Computed values

We ran ωB97M-V/SMD//B3LYP-D4 on the intermediate in the aqueous cleavage of the Ge-O bond of GeH2(GeH3)-OH (a cluster model of germanium) by acid hydrolysis with H3O⁺ (3 further explicit waters, etchant at 1 mol/L, associative path; at this point: adduct) and found that its Wiberg index of the scissile Ge–O bond to the leaving group is 0.46, its IAO partial charge of the central Ge is 0.65 e and its IAO atomic charge on the departing O atom is -0.70 e.